Computed values

A neutral Te vacancy defect (Vac_Te) in tetragonal Cs2ZnSnTe4 (I-42m) (tellurium-rich environment) was studied in r2SCAN+rVV10, where its E_form equals 1.30 eV.

A neutral W vacancy in MnWO4 (P2/c) (W-rich) was studied in r2SCAN+U, where its E_form equals 11.43 eV.

Within r²SCAN, a neutral N vacancy defect (Vac_N) in tetragonal Sc2TiN3 (I4/mmm) (nitrogen-rich environment) is found to have an E_form of 3.33 eV.

A neutral Cu vacancy in Cu2GaBSe4 (I-4) (Cu-rich) was studied in r²SCAN, where its E_form equals 0.08 eV.

A neutral Se vacancy defect (Vac_Se) in orthorhombic Ho2GaSe (Cmcm) (selenium-rich environment) was studied in r²SCAN, where its E_form equals 4.84 eV.

A neutral N vacancy defect (Vac_N) in cubic Sc6Mg2N (Fm-3m) (nitrogen-rich environment) was studied in r²SCAN, where its E_form equals 4.76 eV.

A neutral Ca vacancy defect (Vac_Ca) in orthorhombic CaPdCd2 (Pnma) (calcium-rich environment) was studied in r²SCAN, where its E_form equals 2.34 eV.

Within r2SCAN+rVV10, a neutral Cd vacancy defect (Vac_Cd) in tetragonal ordered Mg0.25Cd0.25Zn0.5S (I-4) (cadmium-rich environment) is found to have an E_form of 4.52 eV.